{"compound": "BHS", "space_group": "P63mc, #186", "system": "temperature: 300, grain: 20", "method": "r²SCAN+rVV10", "lattice thermal conductivity in its best direction at 300 K by the Boltzmann equation in r2SCAN [W/(m K)]": 99.33, "mean lattice thermal conductivity with one isotope of each element at 300 K by the Boltzmann equation in r2SCAN [W/(m K)]": 73.03, "share of the heat-carrying phonons' scattering that is by four-phonon collisions at 300 K by the Boltzmann equation in r2SCAN [%]": 9.7, "free path beyond which half of the heat is carried at 300 K by the Boltzmann equation in r2SCAN [nm]": 96.5, "lattice thermal conductivity along a at 300 K by the Boltzmann equation in r2SCAN [W/(m K)]": 99.33, "lattice thermal conductivity along b at 300 K by the Boltzmann equation in r2SCAN [W/(m K)]": 99.33}
{"compound": "Ti4N3", "space_group": "R-3m, #166", "system": "(10-14) face", "method": "DFT-r2SCAN", "work function [eV]": 3.1}
{"compound": "PdKRbP2", "space_group": "Cmcm, #63", "method": "r²SCAN+rVV10", "bulk modulus [GPa]": 26}
{"compound": "ordered Sn0.125Ge0.375Si0.5", "space_group": "I-42m, #121", "method": "DFT-r2SCAN", "shear modulus [GPa]": 57, "Young's modulus [GPa]": 137}
{"compound": "SiTe", "space_group": "Cmc21, #36", "method": "DFT-HSE06", "complexity factor of the holes in HSE06": 2.9, "hole mass in HSE06, in the lightest direction [mₑ]": 0.31, "hole mass in HSE06, in the heaviest direction [mₑ]": 2.16, "least vertical distance from the holes' band to the next, near its edge, in HSE06 [eV]": 0.44, "assured complexity factor of the holes in HSE06": 2.8, "assured density-of-states mass of the holes in HSE06 [mₑ]": 1.24}
{"compound": "PtCs2", "space_group": "Pn-3m, #224", "method": "r²SCAN+rVV10", "density [g/cm³]": 4.12, "energy above competing phases [meV/atom]": 380, "cohesive energy [eV/atom]": 2.30}
{"compound": "MgLaSb2", "space_group": "Pbcm, #57", "system": "(010) face", "method": "r²SCAN+rVV10", "work function [eV]": 4.0}
{"compound": "MoWSe2S2", "space_group": "P-6m2, #187", "method": "a fit to the RPA's screening (on r²SCAN's bands)", "inverse range of the screening [Å⁻¹]": 1.37}
{"compound": "SnP2Se3S3", "space_group": "R3, #146", "system": "(0001) face", "method": "r²SCAN+rVV10", "surface energy [J/m²]": 0.1}
{"compound": "WSc2O6", "space_group": "P42/mnm, #136", "method": "DFT-r2SCAN", "shear modulus [GPa]": 94, "Young's modulus [GPa]": 244}
{"compound": "Hf5Sc2N8", "space_group": "I4/mmm, #139", "method": "DFT-PBEsol", "shear modulus [GPa]": 174, "Young's modulus [GPa]": 419}
{"compound": "BeNi4Si", "space_group": "C2/m, #12", "system": "(101) face, without spin polarization", "method": "DFT-r2SCAN", "work function [eV]": 5.1}
{"compound": "ZnCN2", "space_group": "I-42d", "method": "DD-r²SCANH with spin-orbit coupling", "excess of the least direct gap over the band gap by DD-r2SCANH [eV]": 0.43}
{"compound": "Be3Au4", "space_group": "Im-3m, #229", "method": "DFT-PBEsol", "density [g/cm³]": 14.06, "energy above competing phases [meV/atom]": 38, "states at Fermi level [per eV per atom]": 0.31}
{"compound": "Cs3SbF6", "space_group": "P21", "method": "DFT-r2SCAN", "volume [Å³ per atom]": 23}
{"compound": "Al2O3", "space_group": "Cm", "method": "DFT-HSE06", "calculated least direct gap [eV]": 5.72, "observed": "Al2O3 (α, R-3c): band gap 8.8 eV (300 K)"}
{"compound": "CdSbO2Br", "space_group": "Cmcm", "system": "(010) surface", "method": "DFT-r2SCAN", "surface energy [J/m²]": 0.2}
{"compound": "SrGe3Si4", "space_group": "P-3m1, #164", "method": "DFT-r2SCAN", "volume [Å³ per atom]": 23}
{"compound": "2H-ScCuO2", "method": "r²SCAN+U", "density [g/cm³]": 4.57, "energy above competing phases [meV/atom]": 3}
{"compound": "ZnAl3ON3", "space_group": "P3m1", "system": "temperature: 300, grain: 20", "method": "Boltzmann equation in PET-MAD, on a structure that the potential relaxed and DFT didn't", "mean lattice thermal conductivity at 300 K by the Boltzmann equation in a learned potential [W/(m K)]": 64.89, "lattice thermal conductivity in its best direction at 300 K by the Boltzmann equation in a learned potential [W/(m K)]": 81.27, "lattice thermal conductivity in its worst direction at 300 K by the Boltzmann equation in a learned potential [W/(m K)]": 32.14, "ratio of the best direction's lattice thermal conductivity to the worst's at 300 K by the Boltzmann equation in a learned potential": 2.53, "mean lattice thermal conductivity with one isotope of each element at 300 K by the Boltzmann equation in a learned potential [W/(m K)]": 67.16, "mean width of the phonons, as a share of their frequency, at 300 K by the Boltzmann equation in a learned potential [%]": 0.50}
{"compound": "Zn2Cd3TeSe4", "space_group": "Imm2, #44", "system": "(100) face", "method": "r²SCAN+rVV10", "surface energy [J/m²]": 0.4}
{"compound": "AlGaSi2As2", "space_group": "P63mc, #186", "method": "r²SCAN+rVV10", "density [g/cm³]": 3.85, "energy above competing phases [meV/atom]": 49, "cohesive energy [eV/atom]": 4.06}
{"compound": "Au2Zn2CuAgSi2Te8", "space_group": "P2, #3", "method": "DFT-r2SCAN", "volume [Å³ per atom]": 29}
{"compound": "Sn3Ag3Ge2P6", "space_group": "I-43m, #217", "system": "(211) face", "method": "r²SCAN+rVV10", "remark": "perhaps lowered by a distortion", "surface energy [J/m²]": 0.9}
{"compound": "TaDyPbSrO6", "space_group": "P21/c, #14", "system": "temperature: 300", "method": "DFT-r2SCAN", "lattice thermal conductivity in its best direction at 300 K by the Boltzmann equation in r2SCAN [W/(m K)]": 1.47, "mean lattice thermal conductivity with one isotope of each element at 300 K by the Boltzmann equation in r2SCAN [W/(m K)]": 1.40, "share of the heat-carrying phonons' scattering that is by four-phonon collisions at 300 K by the Boltzmann equation in r2SCAN [%]": 11.4, "free path beyond which half of the heat is carried at 300 K by the Boltzmann equation in r2SCAN [nm]": 14.7, "lattice thermal conductivity along a at 300 K by the Boltzmann equation in r2SCAN [W/(m K)]": 1.37, "lattice thermal conductivity along b at 300 K by the Boltzmann equation in r2SCAN [W/(m K)]": 1.40}
{"compound": "GaInCu2O4", "space_group": "P-3m1, #164", "method": "HSE06, with r²SCAN's spin-orbit correction", "calculated band gap in the photodiode [eV]": 1.88}
{"compound": "VTl2O3", "space_group": "Pnma, #62", "method": "Boltzmann equation in the hybrid HSE06", "share of the lattice thermal conductivity that is tunnelling between modes at 300 K by the Boltzmann equation in HSE06 [%]": 31.88, "mean width of the phonons, as a share of their frequency, at 300 K by the Boltzmann equation in HSE06 [%]": 6.60}
{"compound": "ordered Cd0.5Zn0.5O", "space_group": "Pmc21, #26", "method": "DFT-HSE06", "calculated band gap [eV]": 1.6}
{"compound": "YKTe2", "space_group": "R-3m, #166", "method": "DFT-r2SCAN", "magnetic moment [μB per atom]": 0.0}
{"compound": "ZnRbBrCl2", "space_group": "Pnma, #62", "method": "DFT-r2SCAN", "formation energy [eV per atom]": -1.6}
{"compound": "YAg3In2", "space_group": "P-3m1", "method": "r²SCAN, for the best-conducting or the mean polarisation", "energy of the lowest plasmon for the best-conducting or the mean polarisation [eV]": 11.23}
{"compound": "ZnGa4P4S", "space_group": "R3m", "system": "temperature: 300", "method": "DFT-HSE06", "lattice thermal conductivity in its best direction at 300 K by the Boltzmann equation in HSE06 [W/(m K)]": 39.60, "mean lattice thermal conductivity with one isotope of each element at 300 K by the Boltzmann equation in HSE06 [W/(m K)]": 38.99, "share of the heat-carrying phonons' scattering that is by four-phonon collisions at 300 K by the Boltzmann equation in HSE06 [%]": 10.9, "free path beyond which half of the heat is carried at 300 K by the Boltzmann equation in HSE06 [nm]": 529.7, "lattice thermal conductivity along a at 300 K by the Boltzmann equation in HSE06 [W/(m K)]": 39.60, "lattice thermal conductivity along b at 300 K by the Boltzmann equation in HSE06 [W/(m K)]": 39.60}